formula, symmetry, system, theory, remark, result
Li₂HgGeS₃Se, "Cc, monoclinic", -, SevenNet-0 (machine-learned potential), -, shear modulus (Hill average) 12.22 GPa; Young's modulus (Hill average) 32.09 GPa; highest zone-centre vibration of the computed cell 383.7 cm⁻¹; energy relative to the Cm order 5.474 meV/atom; Poisson's ratio (Hill average) 0.313; longitudinal speed of sound in a polycrystal 3.296 km/s
Zn₃CuO₄, "P-43m, cubic", -, DFT-r2SCAN, -, net moment 0.1 μB per atom
Co₂AlSn₂, "P-3m1, trigonal", under biaxial strain of +1% in the (10-10) plane, DFT-PBEsol, -, calculated band gap 0.0 eV
PtAg₃Ga₄, "R3, rhombohedral", -, DFT-PBEsol, -, calculated band gap 0.0 eV
Tl2AsGeH, P21/m, -, vdW-DF-cx, -, density of states within about 0.2 eV of the Fermi level 0.200 states/eV per atom
KTlInF₇, "Imma, orthorhombic", ordered Imm2 structure with 0% unlike-atom pairs, DFT-r2SCAN, -, energy of formation -2.6 eV per atom
AlAuB₄, "P6/mmm, hexagonal", pressurized to 6 GPa, MS2, -, volume 9 Å³ per atom
HfFeCoSi, P4222, -, PET-OMat-S (machine-learned potential), -, bulk modulus 176 GPa
YHfPt₂, "P4/mmm, tetragonal", -, DFT (LDA), -, mean Fermi velocity 4.677 10⁵ m/s
VAsO5, P4/nmm, on the lattice of VPO5, r2SCAN+D3(BJ), -, onset of strong absorption (10 per μm) 3.227 eV; reflectance at 589 nm 17.10 %; refractive index at 589 nm 2.410; extinction coefficient at 589 nm 0.000; refractive index at 193 nm 2.030; extinction coefficient at 193 nm 1.587
Mn₅CoIn₆, "Immm, orthorhombic", -, HSE12s, -, calculated band gap 0.0 eV
In₆N₃P₂As, "Pmm2, orthorhombic", -, PBEsol+D3(BJ), doubtful: it includes the strain energy of another functional's geometry, energy of formation 0.2 eV per atom